First-principles data

compound & space group & functional & theoretical Vickers hardness (H$_v$, empirical model) [GPa] & longitudinal wave velocity of the polycrystalline aggregate [km s⁻¹] & aggregate shear-wave velocity V$_S$ [km s⁻¹] & Θ$_D$ (elastic) [K] \\
\hline
In3GaAl2P2As4 & P1 & DFT (PBEsol) & 5.285 & 4.917 & 2.727 & 311.8 \\
B4AsP3 & Cm & DFT (PBEsol) & 23.23 & 10.05 & 6.503 & 926.8 \\
Al3InPAsSb2 & Cm & DFT (PBEsol) & 4.755 & 4.893 & 2.708 & 301.8 \\
triclinic GaB$_4$As$_2$P$_2$Sb & No. 1 & DFT (PBEsol) & 15.39 & 7.247 & 4.536 & 603.6 \\
monoclinic B$_2$SiGe$_3$P$_2$ & No. 5 & DFT (PBEsol) & 12.89 & 7.306 & 4.503 & 583.9 \\
cubic Al$_4$N$_3$P & No. 215 & vdW-DF-cx & 12.02 & 9.317 & 5.223 & 738.6 \\
monoclinic Ga$_2$AlInN$_2$As$_2$ & No. 6 & DFT (PBEsol) & 8.012 & 5.557 & 3.083 & 397.1 \\
monoclinic GaBP$_2$ & No. 8 & DFT (r2SCAN) & 13.54 & 7.903 & 4.871 & 639.6 \\